Calculated properties

formula  case  method  remark  activation barrier from the adsorbed reactant [eV]
reaction Rh(hfac)(CO)2* → Rh(CO)2* + hfac* on Rh(111) precovered with 10.2 Si per nm²  1.57 nm² cell, hfac: hexafluoroacetylacetonate  optB88-vdW//rev-vdW-DF2  the same calculation in rev-vdW-DF2 missed its lab check on clean surfaces' barriers; the surface itself rearranges  0.28